{"compound": "polar orthorhombic Hf0.5Zr0.5O2 (space group 29) with cation-site Ca at 3.12% and compensating O vacancies on 1.56% of the O sublattice", "system": "clamped to the polar phase's (111) plane at -1% biaxial strain, in its own lowest orientation, one quasi-random Zr16Hf15CaO63 cell", "method": "HSE06 on r2SCAN+rVV10 geometries", "remark": "not checked against measurements", "calculated VBM–CBM gap (counting any defect levels) [eV]": 5.14}